At the HSE level, Zr3TiC (space group Pm-3m) shows an incompressibility of 138 GPa. At the GGA-PBEsol level, LaCuAlSi2 (space group I-4m2) shows an incompressibility of 101 GPa. At the PET-OMAD-S (machine-learned potential) level, MgInAlSe2S2 (space group C2) shows an incompressibility of 33 GPa. At the HSE level, Zr3Se2S (space group R32) shows an incompressibility of 137 GPa.